DFT results

| Crystal | Space group | System | Functional | Remark | Result |
|---|---|---|---|---|---|
| VP2O7 | C2/c, No. 15 | - | r²SCAN+U | - | average self-force constant of V 543 N/m; average self-force constant of P 1041 N/m; average self-force constant of O 394 N/m |
| A-site-ordered perovskite Sn4Cu3SrO12 | - | - | DFT (r2SCAN) | - | average phonon frequency of the Sr atoms 149 cm⁻¹; average phonon frequency of the Cu atoms 211 cm⁻¹; average phonon frequency of the Sn atoms 214 cm⁻¹; average phonon frequency of the O atoms 446 cm⁻¹ |
| BeZnSn2As4 | I-42m | - | r²SCAN with spin–orbit coupling | The undoped crystal's own electrons and holes change the coefficient by 10 μV/K or more up to 10¹⁸ per cm³ at 600 K and up to 10¹⁹ at 900 K, and the second set's often at heavier doping and lower temperature too. Those values, of which some even have their sign reversed, hang on the gap, and on giving electrons and holes the same relaxation time. r2SCAN usually makes a gap too narrow. HSE06 gives these bands a gap of 0.73 eV | intrinsic thermopower at room temperature -246 μV/K; intrinsic thermopower at 600 K -203 μV/K; intrinsic thermopower at 900 K -158 μV/K |
| orthorhombic Fe3B | Pnma | at 300 K | DFT (r2SCAN) | - | median MFP of heat-carrying phonons 30 nm; median group velocity of heat-carrying phonons 3.4 km s⁻¹; median lifetime of heat-carrying phonons 8.9 ps |
| VB2O4 | C2/c, No. 15 | - | r²SCAN+U | - | one-dimensional rms displacement of V atoms at 298 K 0.054 Å; one-dimensional rms displacement of B atoms at 298 K 0.058 Å; one-dimensional rms displacement of O atoms at 298 K 0.059 Å |
| Pd17Se15 | Pm-3m | at 300 K | DFT (r2SCAN) | - | median MFP of heat-carrying phonons 54 nm; median group velocity of heat-carrying phonons 1.9 km s⁻¹; median lifetime of heat-carrying phonons 23 ps |
| Hg3Sr | P63/mmc, No. 194 | - | DFT (r2SCAN) | - | plasma frequency 5.3 eV; rms electron speed at EF 0.75 ×10⁶ m/s; N(EF) for both spins 0.52 per eV per atom; λe-ph 0.98; electron–phonon transport coupling constant λtr 0.97; λtr-weighted median phonon energy 4.2 meV |
| antifluorite potassium sulfide | - | p-type carriers | r²SCAN with spin–orbit coupling | The holes are so heavy that they may hop rather than move in bands, which the calculation assumes | Seebeck coefficient at 600 K and a carrier concentration of 1e+18 cm⁻³ 940 μV/K; Seebeck coefficient at 600 K and a carrier concentration of 1e+19 cm⁻³ 742 μV/K; Seebeck coefficient at 600 K and a carrier concentration of 1e+20 cm⁻³ 543 μV/K; Seebeck coefficient at 600 K and a carrier concentration of 1e+21 cm⁻³ 344 μV/K |
| RhBi2AgO6 | R3, No. 146 | - | hybrid DFT (HSE06) | - | high-frequency dielectric constant 10.4; n 3.23; linear birefringence 0.598; reflectance R (hν < Eg) 0.278; electronic polarisability 25.5 Å³ per formula unit |
| Na2CoCl4 | Pnma | at 300 K | r²SCAN+U | - | a-axis lattice thermal conductivity of a single 100 nm grain 0.64 W/(m K); lattice contribution to the thermal conductivity along b within one grain of size 100 nm 0.88 W/(m K); c-axis lattice thermal conductivity of a single 100 nm grain 1.1 W/(m K) |
| TiMnSb2O8 | Cmmm, No. 65 | - | r²SCAN+U and HSE06 | - | static relative permittivity 19 |
| GaInZnSeS3 | P1, No. 1 | - | DFT (r2SCAN) | signs depend on the cell's orientation | lattice contribution to the linear electro-optic coefficient r52 0.78 pm/V; lattice contribution to the linear electro-optic coefficient r41 0.80 pm/V; lattice contribution to the linear electro-optic coefficient r63 0.44 pm/V; lattice contribution to the linear electro-optic coefficient r43 0.20 pm/V; lattice contribution to the linear electro-optic coefficient r51 0.00 pm/V; lattice contribution to the linear electro-optic coefficient r22 0.21 pm/V |
| InZn2AgTe4 | I-42m, No. 121 | - | r²SCAN+rVV10 and r²SCAN | signs depend on the cell's orientation | piezoelectric strain constant d14 0.2 pC/N; piezoelectric strain constant d36 0.1 pC/N |
| Ta2La2O7F2 | C2/m, No. 12 | electron transport | HSE06 with spin–orbit coupling | - | Seebeck coefficient at 900 K and a carrier concentration of 1e+18 cm⁻³ -764 μV/K; Seebeck coefficient at 900 K and a carrier concentration of 1e+19 cm⁻³ -566 μV/K; Seebeck coefficient at 900 K and a carrier concentration of 1e+20 cm⁻³ -367 μV/K; Seebeck coefficient at 900 K and a carrier concentration of 1e+21 cm⁻³ -163 μV/K |
| InSiTe3 | C2/m, No. 12 | - | r²SCAN+rVV10 | - | average self-force constant of In 71 N/m; average self-force constant of Si 206 N/m; average self-force constant of Te 97 N/m |
| orthorhombic vanadium pentoxide | Pmmn, No. 59 | at a temperature of 300 K | r²SCAN+rVV10 | - | median vg (heat carriers, lowest-κ direction) 2.0 km s⁻¹; median phonon scattering time for heat-carrying modes in the direction of poorest heat conduction 3.1 ps |